Computed values

reaction Ru(cymene)(chd)* → Ru(cyclo[CH2CHCHCHCHCH])(cymene)* + H* on Ru(0001) precovered with 5.7 NH per nm², 1.59 nm² cell, chd: 1,3-cyclohexadiene, cymene: p-cymene; harmonic transition-state theory on rev-vdW-DF2 (remark: this method missed its lab check on clean surfaces' barriers; any barrier to entering the layer is left out; may be too fast, as any rise to the separated fragments isn't counted); log10 of the reactive sticking coefficient at 300 °C, neglecting site blocking by the layer: -2.4